Crystal; Space group; Method; Calculated band gap [eV]
orthorhombic Ba3As2; No. 62; r2SCAN+rVV10; 0.77